{"formula": "murdochite-type Ni6MnO8", "sg": "Fm-3m", "xc": "r²SCAN+U", "free path beyond which half of the heat is carried at 300 K by the Boltzmann equation in r2SCAN+U [nm]": 121.8, "share of the heat-carrying phonons' scattering that is by four-phonon collisions in r2SCAN+U at 300 K [%]": 4.63}
{"formula": "scheelite-type HfGeO4", "xc": "a photodiode's simulation (drift-diffusion, with HSE06's gap and carriers and r²SCAN+rVV10's spectrum)", "remark": "for evenly absorbed light, since the calculation absorbs none", "photodiode bandwidth [GHz]": 2.00, "saturation current density [A/cm²]": 1111.0}